DFT results

Calculations on a cesium dopant on a rubidium site in Mo3RbTe3 (P6_3/m) (1 in every 4 substituted) with PBEsol yield an a of 9.900 Å, a c of 4.570 Å, an average nearest-neighbor distance at the 9-coordinate dopant site of 3.760 Å and a ΔV_atom/V_atom of 1.504 %.
Calculations on Cs2MnF6 (Fm-3m) with HSE06 yield a net magnetic moment μ of 0.3 μ_B/atom.